First-principles data

crystal & symmetry & theory & result \\
\hline
CuMoO4 & P-1 & DFT-r2SCAN & C11 240 GPa; C12 49.0 GPa; C13 115 GPa; C22 60.3 GPa; C23 63.9 GPa; C33 228 GPa \\
Cu2YGdO2S2 & P4mm, tetragonal & DFT-r2SCAN & shortest Y–O bond length 2.22 Å; shortest Gd–O bond length 2.26 Å; shortest Cu–S bond length 2.39 Å \\
WTa2O6 & P42/mnm, tetragonal & r2SCAN+U & m_e* (DOS) 1.7 m0; effective DOS N_c (T = 300 K) 5.3e+19 cm⁻³; energy offset of the next same-spin conduction band 0.56 eV; hole eff. mass 1.4 m0; valence-band density-of-states effective mass 6.1 m0; effective density of states in the valence band at 300 K 3.8e+20 cm⁻³ \\
Zn8Co4Sc & I4/mmm, tetragonal & DFT-r2SCAN & orbital-resolved DOS at E_F for Sc 3d (eV⁻¹ per Sc atom) 1.12; orbital-resolved DOS at E_F for Co 3d (eV⁻¹ per Co atom) 0.50; orbital-resolved DOS at E_F for Zn 3d (eV⁻¹ per Zn atom) 0.010 \\